6-atom In cluster on H-covered Si(100)-(2×1), each dimer atom bearing one H, lowest-energy isomer identified, without surface reaction by GGA-PBEsol (remark: the same calculation in r2SCAN+rVV10 missed its lab check; a larger cell may hold a lower, longer shape; rests on an intact structure that is metastable against reacting with the surface; a cluster came too near its periodic image; the flat form isn't level) => binding energy per atom against isolated adatoms (positive if bound) 0.47 eV, energy to detach one atom as an isolated adatom 1.16 eV, binding energy per atom against free atoms (positive if bound) 1.92 eV, energy to split into adsorbed clusters of 4 and 2 atoms 1.44 eV, energy to split into adsorbed clusters of 3 and 3 atoms 1.46 eV
Ti_2 supported on hydroxylated α-Al2O3 (0001) with 15.3 bridging OH/nm², lowest-energy configuration found, surface reaction allowed by rev-vdW-DF2 (remark: the same calculation in r2SCAN+rVV10 missed its lab check; it reacts with the surface, and a lower structure may well be missing) => binding energy per atom against isolated adatoms (positive if bound) 2.06 eV, energy per atom relative to the bulk metal 1.86 eV, binding energy per atom against free atoms (positive if bound) 3.53 eV
4 Al atoms clustered on an α-cristobalite SiO2(101) surface having 4.9 single surface hydroxyls (one OH per Si) per nm², lowest-energy isomer identified, without surface reaction by HSE06+D3(BJ)//r²SCAN+rVV10 (remark: the same calculation in r2SCAN+rVV10 missed its lab check; rests on an intact structure that is metastable against reacting with the surface) => binding energy per atom against isolated adatoms (positive if bound) 1.05 eV, binding energy per atom against free atoms (positive if bound) 1.88 eV, energy to split into adsorbed clusters of 2 and 2 atoms 2.20 eV
Ta_5 on clean Ti-terminated TiN(111), lowest-energy isomer identified, without surface reaction by GGA-PBEsol (remark: the same calculation in r2SCAN+rVV10 missed its lab check; includes a change of the slab's own moment; the slab's magnetism may be an artefact) => binding energy per atom against isolated adatoms (positive if bound) 1.25 eV, energy to detach one atom as an isolated adatom 1.42 eV, energy per atom relative to the bulk metal 1.06 eV, binding energy per atom against free atoms (positive if bound) 7.87 eV, energy to split into adsorbed clusters of 3 and 2 atoms 1.36 eV
Ni3 cluster on Ru(0001), lowest-energy isomer identified, without surface reaction by r²SCAN+rVV10 (remark: this method missed its lab check) => binding energy per atom against isolated adatoms (positive if bound) 0.26 eV, energy to detach one atom as an isolated adatom 0.54 eV, energy per atom relative to the bulk metal 0.55 eV, binding energy per atom against free atoms (positive if bound) 4.30 eV